| Formula | Symmetry | Method | Remark | Mean distance between the Sn site and its first-shell neighbors [Å] |
|---|---|---|---|---|
| Sn3GeO8 | I-42m | PBE | doubtful: the result may have an error that comes from the set-up or the analysis | 2.127 |
| Sn2SeCTe5 | P3m1 | rev-vdW-DF2 | doubtful: the result may have an error that comes from the set-up or the analysis | 3.120 |
| Sn2CGe | No. 8 | r²SCAN | - | 2.263 |